First-principles data

crystal  symmetry  case  functional  remark  result
MoS7SeW3  P3m1  Sb_S defect (site 3 of 7), Sb doping level: 4.76%  r2SCAN+D3(BJ)  doubtful  M_tot per cell 0.154 Bohr magnetons; largest on-site spin moment 0.038 Bohr magnetons
AlAs2Ga2Sb  P3m1  Si_As defect (next to 3 Al and 1 Ga), 1 out of 8  r²SCAN  -  calculated HOMO-LUMO gap 0.000 eV